First-principles data

MACE-MPA-0 (machine-learned potential) run on Ag₂MnRh₅ (I4/mmm, #139) (remark: not the ground state) finished: compression modulus = 160 GPa
GAM run on Hf3ScSb2 (P-4m2) finished: near-Fermi-level density of states (DOS, window half-width ≈ 0.2 eV) = 0.712 states/eV per atom
DFT-HSE06 run on AgAlPdZn (F4̄3m, #216), in the PdAgZnIn lattice finished: near-Fermi-level density of states (DOS, window half-width ≈ 0.2 eV) = 0.256 states/eV per atom, mean magnitude of the group velocity on the Fermi surface = 13.72 10⁵ m/s, isotropic shear modulus μ (Hill approximation) = 22.08 GPa, Young's modulus (Voigt–Reuss–Hill average) = 59.65 GPa, C11 = 79.90 GPa, C12 = 59.87 GPa
MS-B86bl run on BeHg₉Mg₂S₆Te₆ (Cm, #8) finished: calculated energy gap = 0.00 eV